Computed values

According to LAK with a full core hole on r2SCAN geometries, an O atom (neighbours Ga at 1.79 Å (which has 4 O), Ga at 1.88 Å (5 O), Ga at 2.21 Å (5 O); 3.57 Å from the defect) at an O vacancy (charge +2; the missing O was bonded to 1 In, 2 Ga and 1 Zn; nearest metals In at 2.4 Å, Ga at 2.5 Å, Zn at 2.7 Å, Ga at 2.8 Å and Zn at 3.2 Å) in a-In–Ga–Zn–O with cation ratio In:Ga:Zn = 1:4:1 (broadened by 1 eV, energy scale aligned to the experimental peak of ZnO) (remark: not checked against measurements; a learned potential made the glass; includes a lasting rearrangement of the glass) has an oxygen K-edge photoabsorption cross section at peak 1 of 3 of 1.14 Mb, a σ_abs at O K-edge peak 2 of 3 of 0.70 Mb and an O K-edge absorption cross section at the 3rd of 3 peaks of 0.45 Mb.

According to LAK with a full core hole on r2SCAN geometries, an O atom (neighbours Ga at 1.86 Å (which has 4 O), Zn at 1.92 Å (4 O), In at 2.14 Å (6 O)) in amorphous In-Ga-Zn oxide (In:Ga:Zn = 2:1:1) (defect-free, quenched sample 6, 1 eV broadening, energy scale calibrated to ZnO's measured peak) (remark: not checked against measurements; a learned potential made the glass) has an oxygen K-edge photoabsorption cross section at peak 1 of 3 of 0.85 Mb, a σ_abs at O K-edge peak 2 of 3 of 0.90 Mb and an O K-edge absorption cross section at the 3rd of 3 peaks of 0.91 Mb.

At the r2SCAN with half a core hole level, an O atom (neighbours Zn at 1.94 Å (which has 4 O), Zn at 1.97 Å (4 O), Zn at 2.07 Å (4 O), In at 2.14 Å (6 O)) in a-In-Zn-O (cation ratio In:Zn = 1:2) (melt-quench model no. 2, without defects, 1 eV smearing, energy calibration from the experimental ZnO peak position) (remark: not checked against measurements; a learned potential made the glass) shows an oxygen K-edge photoabsorption cross section at peak 1 of 4 of 1.19 Mb, a σ_abs at O K-edge peak 2 of 4 of 1.21 Mb, an O K-edge absorption cross section at the 3rd of 4 peaks of 1.09 Mb and a σ_peak (O K-edge, peak 4 of 4) of 0.49 Mb.

At the LAK with a full core hole on r2SCAN geometries level, an O atom (neighbours Zn at 1.98 Å (which has 4 O), In at 2.11 Å (5 O), Zn at 2.14 Å (4 O), In at 2.19 Å (5 O)) in amorphous In-Zn oxide (In:Zn = 2:1) (defect-free, quenched sample 8, 1 eV broadening, energy scale calibrated to ZnO's measured peak) (remark: not checked against measurements; a learned potential made the glass) shows an oxygen K-edge photoabsorption cross section at peak 1 of 4 of 0.96 Mb, a σ_abs at O K-edge peak 2 of 4 of 0.86 Mb, an O K-edge absorption cross section at the 3rd of 4 peaks of 0.60 Mb and a σ_peak (O K-edge, peak 4 of 4) of 0.31 Mb.

According to LAK with a full core hole on r2SCAN geometries, an O atom (neighbours Ga at 1.95 Å (which has 5 O), Ga at 1.97 Å (5 O), Ga at 2.09 Å (5 O), Zn at 2.21 Å (5 O)) in amorphous Ga-Zn oxide (Ga:Zn = 5:1) (defect-free, quenched sample 1, 1 eV broadening, energy scale calibrated to ZnO's measured peak) (remark: not checked against measurements; a learned potential made the glass) has an oxygen K-edge photoabsorption cross section at peak 1 of 3 of 1.10 Mb, a σ_abs at O K-edge peak 2 of 3 of 0.81 Mb and an O K-edge absorption cross section at the 3rd of 3 peaks of 0.68 Mb.

According to r2SCAN with a full core hole, an O atom (neighbours Zn at 1.85 Å (which has 3 O), Ga at 1.85 Å (4 O), Zn at 2.00 Å (4 O), Zn at 2.40 Å (4 O); 3.93 Å from the defect) at an O vacancy (charge +2; the missing O was bonded to 1 In and 3 Zn; nearest metals Zn at 2.2 Å, In at 2.3 Å, Zn at 2.3 Å, Zn at 2.9 Å and Zn at 3.7 Å) in a-In–Ga–Zn–O with cation ratio In:Ga:Zn = 5:1:6 (broadened by 1 eV, energy scale aligned to the experimental peak of ZnO) (remark: not checked against measurements; a learned potential made the glass; includes a lasting rearrangement of the glass) has an oxygen K-edge photoabsorption cross section at peak 1 of 3 of 1.11 Mb, a σ_abs at O K-edge peak 2 of 3 of 0.98 Mb and an O K-edge absorption cross section at the 3rd of 3 peaks of 0.44 Mb.

According to r2SCAN with a full core hole, an O atom (neighbours In at 2.07 Å (which has 6 O), In at 2.16 Å (6 O), In at 2.19 Å (5 O), In at 2.21 Å (5 O)) in amorphous In-Ga oxide (In:Ga = 1:1) (defect-free, quenched sample 7, 1 eV broadening, energy scale calibrated to ZnO's measured peak) (remark: not checked against measurements; a learned potential made the glass) has an oxygen K-edge photoabsorption cross section at peak 1 of 2 of 1.17 Mb and a σ_abs at O K-edge peak 2 of 2 of 0.83 Mb.

According to r2SCAN with a full core hole, the mean spectrum of 8 random O atoms in a-In–Ga–Zn–O with cation ratio In:Ga:Zn = 1:1:2 (melt-quench model no. 8, without defects, 1 eV smearing, energy calibration from the experimental ZnO peak position) (remark: not checked against measurements; a learned potential made the glass) has an oxygen K-edge photoabsorption cross section at peak 1 of 2 of 0.85 Mb and a σ_abs at O K-edge peak 2 of 2 of 0.78 Mb.

According to r2SCAN with half a core hole, an O atom (neighbours Ga at 1.79 Å (which has 4 O), Ga at 1.85 Å (5 O), Zn at 1.98 Å (4 O)) in low-density amorphous InGaZnO₄ (5.53 g/cm³) (melt-quench model no. 8, without defects, 1 eV smearing, energy calibration from the experimental ZnO peak position) (remark: not checked against measurements; a learned potential made the glass) has an oxygen K-edge photoabsorption cross section at peak 1 of 2 of 1.32 Mb and a σ_abs at O K-edge peak 2 of 2 of 0.57 Mb.

At the LAK with a full core hole on r2SCAN geometries level, an O atom (neighbours Ga at 1.81 Å (which has 4 O), Zn at 1.89 Å (4 O), Zn at 1.90 Å (4 O)) in a-Ga-Zn-O (cation ratio Ga:Zn = 1:1) (melt-quench model no. 3, without defects, 1 eV smearing, energy calibration from the experimental ZnO peak position) (remark: not checked against measurements; a learned potential made the glass) shows an oxygen K-edge photoabsorption cross section at peak 1 of 2 of 1.12 Mb and a σ_abs at O K-edge peak 2 of 2 of 0.66 Mb.

According to r2SCAN with a full core hole, an O atom (of a hydroxyl; neighbours Ga at 1.99 Å (which has 6 O), In at 2.21 Å (5 O), In at 2.51 Å (6 O); H at 0.982 Å; 0.98 Å from the defect) at interstitial H (charge +1; as a hydroxyl; nearest metals Ga at 2.4 Å, In at 2.6 Å, In at 2.7 Å, Zn at 2.8 Å and In at 3.0 Å) in a-In–Ga–Zn–O with cation ratio In:Ga:Zn = 3:1:1 (broadened by 1 eV, energy scale aligned to the experimental peak of ZnO) (remark: not checked against measurements; a learned potential made the glass) has an oxygen K-edge photoabsorption cross section at peak 1 of 2 of 1.29 Mb and a σ_abs at O K-edge peak 2 of 2 of 0.98 Mb.

According to r2SCAN with half a core hole, an O atom (neighbours Zn at 2.03 Å (which has 4 O), In at 2.15 Å (5 O), In at 2.28 Å (5 O), In at 2.32 Å (5 O); 2.6 Å from the defect) at an O vacancy (charge +2; the missing O was bonded to 4 In and 1 Zn; nearest metals Zn at 2.2 Å, In at 2.5 Å, In at 2.6 Å, In at 2.7 Å and In at 2.8 Å) in a-In-Zn-O (cation ratio In:Zn = 5:1) (broadened by 1 eV, energy scale aligned to the experimental peak of ZnO) (remark: not checked against measurements; a learned potential made the glass) has an oxygen K-edge photoabsorption cross section at peak 1 of 3 of 1.13 Mb, a σ_abs at O K-edge peak 2 of 3 of 1.00 Mb and an O K-edge absorption cross section at the 3rd of 3 peaks of 0.51 Mb.

According to r2SCAN with half a core hole, an O atom (neighbours Zn at 1.92 Å (which has 4 O), Zn at 1.93 Å (4 O), Zn at 2.02 Å (3 O), Zn at 2.06 Å (5 O); 3.53 Å from the defect) at an O vacancy (charge 0; the missing O was bonded to 1 Ga and 3 Zn; nearest metals Zn at 1.7 Å, Zn at 1.8 Å, Zn at 1.9 Å, Ga at 3.0 Å and Zn at 3.2 Å) in a-Ga-Zn-O (cation ratio Ga:Zn = 1:2) (broadened by 1 eV, energy scale aligned to the experimental peak of ZnO) (remark: not checked against measurements; a learned potential made the glass; includes a lasting rearrangement of the glass) has an oxygen K-edge photoabsorption cross section at peak 1 of 2 of 1.42 Mb and a σ_abs at O K-edge peak 2 of 2 of 0.53 Mb.

According to r2SCAN with a full core hole, an O atom (neighbours In at 2.07 Å (which has 6 O), In at 2.09 Å (6 O), In at 2.13 Å (6 O)) in a-In-Ga-O (cation ratio In:Ga = 2:1) (melt-quench model no. 7, without defects, 1 eV smearing, energy calibration from the experimental ZnO peak position) (remark: not checked against measurements; a learned potential made the glass) has an oxygen K-edge photoabsorption cross section at peak 1 of 2 of 0.87 Mb and a σ_abs at O K-edge peak 2 of 2 of 0.51 Mb.

At the r2SCAN with half a core hole level, an O atom (neighbours Zn at 1.93 Å (which has 4 O), Zn at 2.04 Å (4 O), In at 2.21 Å (5 O), In at 2.47 Å (6 O); 2.46 Å from the defect) at an O vacancy (charge 0; the missing O was bonded to 2 In and 2 Zn; nearest metals Zn at 1.7 Å, In at 1.8 Å, In at 2.1 Å, Zn at 2.3 Å and Zn at 3.0 Å) in a-In-Zn-O (cation ratio In:Zn = 1:1) (broadened by 1 eV, energy scale aligned to the experimental peak of ZnO) (remark: not checked against measurements; a learned potential made the glass) shows an oxygen K-edge photoabsorption cross section at peak 1 of 3 of 1.12 Mb, a σ_abs at O K-edge peak 2 of 3 of 1.08 Mb and an O K-edge absorption cross section at the 3rd of 3 peaks of 0.78 Mb.

According to r2SCAN with a full core hole, an O atom (neighbours Ga at 1.83 Å (which has 4 O), Ga at 1.84 Å (4 O), Zn at 2.35 Å (5 O), In at 2.37 Å (6 O)) in a-In–Ga–Zn–O with cation ratio In:Ga:Zn = 2:3:1 (melt-quench model no. 1, without defects, 1 eV smearing, energy calibration from the experimental ZnO peak position) (remark: not checked against measurements; a learned potential made the glass) has an oxygen K-edge photoabsorption cross section at peak 1 of 3 of 1.10 Mb, a σ_abs at O K-edge peak 2 of 3 of 1.04 Mb and an O K-edge absorption cross section at the 3rd of 3 peaks of 0.65 Mb.